Compound; Functional; Result
InAlAs (In fraction 0.5)/In0.375Al0.625As0.875Sb0.125 heterostructure grown on InAs(001); HSE06 + spin-orbit coupling; "electron barrier from the first layer into the second 0.133 eV; hole barrier from the first layer into the second -0.127 eV; theoretical first layer's gap 1.03 eV; theoretical second layer's gap 1.03 eV"
tetragonal bismuth oxyiodide (001) on top of orthorhombic Te2SO7 (010); r2SCAN+rVV10 with HSE06 band edges; "valence offset (film less substrate) 2.32 eV; conduction offset (film less substrate) -0.495 eV"